- Cd4SnS5 (space group I4/mmm): SCAN theoretical band gap 0.00 eV
- BAl6P6As (space group R3m): HSE theoretical band gap 1.38 eV